{"compound": "Ca2AlVO6", "space_group": "Fm-3m", "method": "r²SCAN", "remark": "doubtful", "CBM effective mass [m_0]": 1.27}
{"compound": "K₂NaInI₄", "space_group": "P2/m", "method": "GGA-PBEsol", "CBM effective mass [m_0]": 0.48}
{"compound": "Ba5SnS6", "space_group": "C2/m", "method": "WC", "remark": "doubtful", "CBM effective mass [m_0]": 0.42}
{"compound": "LiInSSe", "space_group": "I212121", "method": "SCAN+rVV10", "CBM effective mass [m_0]": 0.27}
{"compound": "CuScTe₂", "space_group": "R3m", "method": "MVS", "CBM effective mass [m_0]": 1.96}
{"compound": "RbMg₄P₂Bi", "space_group": "P4/mmm", "method": "GGA-PBEsol", "CBM effective mass [m_0]": 0.35}
{"compound": "Cs₂SnF₃Br", "space_group": "I4mm", "method": "r²SCAN", "CBM effective mass [m_0]": 0.53}
{"compound": "ordered LiAlS₁.₅Se₀.₅", "space_group": "C2", "method": "GGA-PBEsol", "CBM effective mass [m_0]": 0.42}
{"compound": "Rb2AcYTe4", "space_group": "P2/m", "method": "rMGGAC", "remark": "doubtful", "CBM effective mass [m_0]": 0.54}
{"compound": "ordered Sc₀.₄In₀.₂Al₀.₄N", "space_group": "R3m", "method": "GGA-PBEsol", "CBM effective mass [m_0]": 0.46}
{"compound": "ordered In₀.₇₅Ga₀.₂₅S", "space_group": "R3m", "method": "LDA", "CBM effective mass [m_0]": 0.13}
{"compound": "SrCaNCl", "space_group": "R3m", "method": "GGA-PBEsol", "CBM effective mass [m_0]": 0.55}
{"compound": "CaSO₂", "space_group": "Aea2", "method": "LDA", "CBM effective mass [m_0]": 2.90}
{"compound": "ordered Mg₀.₈Zn₀.₂Se", "space_group": "I4/m", "method": "r²SCAN", "CBM effective mass [m_0]": 0.34}
{"compound": "bismuth selenoiodide", "space_group": "C2/m", "method": "rev-vdW-DF2", "CBM effective mass [m_0]": 0.19}
{"compound": "ordered Hg₀.₅Mg₀.₅C₂N₂S₂", "space_group": "I-4", "method": "r²SCAN", "CBM effective mass [m_0]": 2.03}